Calculated properties

Q: What does r2SCAN+U give for lithium hexafluoromanganate(IV) (Li$_2$MnF$_6$) (P4$_2$/mnm) (remark: the magnetic order is undecided)?
A: The net spin moment is 0.33 μB per atom.

Task: estimate the r2SCAN+U result for LiVO$_2$F$_2$ (P2$_1$) (remark: the crystal is unstable).
Answer: V$_{ox}$ vs. Li 4.11 V and cathodic limit vs. Li 4.50 V

Q: What does r2SCAN meta-GGA give for Mn$_2$Ni$_4$CuSb (I4/mmm)?
A: The density is 8.61 g/cm³, the cohesive energy of the solid is 4.06 eV atom⁻¹ and the density of states at the Fermi level is 0.592 per eV per atom.

Q: What does r2SCAN meta-GGA give for monoclinic NiCo2Se4 (C2/m)?
A: The net spin moment is 0.00 μB per atom.